Cd1 Pb5 Se3 Te3 [P3m1], (11-20) in-plane biaxial strain of -4.5% by HSE06 hybrid DFT → computed energy gap 0.7 eV